Computed values

At the HSE06 level, a nearest-neighbor Zn$_{\mathrm{Ga}}$–Vac$_{\mathrm{As}}$ pair in zincblende GaAs (charge +1, spin 1/2, about Cs symmetry, nucleus: Ga with 4 As at 2.45 to 2.47 Å, 4.04 Å from the atom with the most spin) (remark: this charge is never the stable one; the isotropic part lacks core polarization) shows a principal ⁶⁹Ga hyperfine value (smallest in size) of 57.5 MHz, a principal ⁶⁹Ga hyperfine value (middle in size) of 58.9 MHz and a principal ⁶⁹Ga hyperfine value (largest in size) of 72.1 MHz.
According to HSE06, a nearest-neighbor Cd$_{\mathrm{Ga}}$–Mn$_{\mathrm{Ga}}$ pair in wurtzite GaN (space group P6$_{3}$mc) (charge 0, spin 3/2, about Cs symmetry, nucleus: Ga with 4 N at 1.93 to 1.96 Å, 3.21 Å from the atom with the most spin, mean of 2 alike) (remark: the isotropic part lacks core polarization) has a principal ⁶⁹Ga hyperfine value (smallest in size) of 28.9 MHz, a principal ⁶⁹Ga hyperfine value (middle in size) of 29.1 MHz and a principal ⁶⁹Ga hyperfine value (largest in size) of 34.3 MHz.
According to HSE06, the Zr$_{\mathrm{Ga}}$ defect in zincblende GaP (charge -1, spin 1, about Td symmetry, nucleus: Ga with 4 P at 2.35 to 2.36 Å, 7.72 Å from the atom with the most spin, mean of 12 alike) (remark: the isotropic part lacks core polarization) has a principal ⁶⁹Ga hyperfine value (smallest in size) of 4.66 MHz, a principal ⁶⁹Ga hyperfine value (middle in size) of 4.69 MHz and a principal ⁶⁹Ga hyperfine value (largest in size) of 5.20 MHz.
At the HSE06 level, a nearest-neighbor Ga$_{\mathrm{Sn}}$–In$_{\mathrm{Sn}}$ pair in rutile SnO$_{2}$ (charge -1, spin 1/2, about Cs symmetry, nucleus: Ga with 6 O at 1.91 to 2.13 Å, part of the defect, 2.13 Å from the atom with the most spin) (remark: the isotropic part lacks core polarization) shows a principal ⁶⁹Ga hyperfine value (smallest in size) of -35.3 MHz, a principal ⁶⁹Ga hyperfine value (middle in size) of -35.9 MHz and a principal ⁶⁹Ga hyperfine value (largest in size) of -36.2 MHz.
At the HSE06 level, the Re$_{\mathrm{Ga}}$ defect in beta-Ga$_{2}$O$_{3}$ (space group C2/m) (charge +2, spin 1, on the Ga site with 6 O at a mean 2.00 Å, about C1 symmetry, nucleus: Ga with 6 O at 1.90 to 2.18 Å, 3.14 Å from the atom with the most spin) (remark: the isotropic part lacks core polarization) shows a principal ⁶⁹Ga hyperfine value (smallest in size) of 60.5 MHz, a principal ⁶⁹Ga hyperfine value (middle in size) of 60.7 MHz and a principal ⁶⁹Ga hyperfine value (largest in size) of 66.6 MHz.